With r2SCAN, we obtain for Ca<sub>2</sub>Ni<sub>7</sub>ZnAs<sub>3</sub> (space group I-4m2, tetragonal) a number of 4p electrons per arsenic atom in filled states of 4.2 and an E<sub>F</sub>-referenced center of mass of the occupied As 4p partial DOS of -4.03 eV.
With r2SCAN, we obtain for α-YSF (space group P4/nmm) a bulk-to-shear modulus ratio of 1.87, a longitudinal acoustic velocity of 6.39 km/s, a transverse speed of sound of 3.57 km/s, a mean sound velocity v<sub>m</sub> of 3.98 km/s, a θ<sub>Debye</sub> of 468 K and an amorphous limit of the lattice thermal conductivity of 1.2 W/m·K.
With r2SCAN+rVV10, we obtain for C<sub>16</sub>H<sub>11</sub>Cl<sub>2</sub>NOS (space group P-1, triclinic) a Bader partial charge averaged over C sites of 0.10 e, a Bader partial charge averaged over H sites of 0.11 e, a Bader partial charge averaged over O sites of -1.23 e, a Bader partial charge averaged over N sites of -1.34 e, a Bader partial charge averaged over S sites of 0.17 e and a Bader partial charge averaged over Cl sites of -0.24 e.
Calculations on Tl3Y2PuSe6 (space group C2/m) with r2SCAN+rVV10 yield an average volume per atom of 29.0 Å³/atom.
With r2SCAN, we obtain for La<sub>11</sub>Ru<sub>3</sub>C<sub>18</sub> (space group R-3, rhombohedral) an avg. Bader vol. (La) of 21.9 Å3, an avg. Bader vol. (Ru) of 24.8 Å3 and an avg. Bader vol. (C) of 13.6 Å3.
Calculations on Au6Zn8Ga (space group R-3) with r2SCAN yield a gallium electric field gradient (V<sub>zz</sub>) of 10.7 ×10²¹ V/m², an electric field gradient asymmetry η at the gallium nucleus of 0.00, a Ga NQCC (absolute value) of 44.0 MHz and a highest Ga NQR frequency of 22.0 MHz.
With r2SCAN, we obtain for Y4Fe2Ga5 (space group P2/m) an intraband plasma frequency of 2.19 eV, a root mean square (RMS) electron velocity on the Fermi surface of 2.66 ×10⁵ m/s, an interconnect figure of merit ρλ of 29.8 ×10⁻¹⁶ Ω m², a ħω_p,min of 1.57 eV, a maximum plasma energy ħω_p of 2.45 eV and a ρ × λ (best axis) of 22.8 ×10⁻¹⁶ Ω m².
With r2SCAN+U, we obtain for Y<sub>2</sub>NiPdO<sub>6</sub> (space group C2/m, monoclinic) a m<sub>h</sub>* (∥ b) of 1.7 m0, an effective mass of holes at 14° to the ab-plane normal of 2.4 m0 and a hole effective mass at 14° from the a axis of 4.3 m0.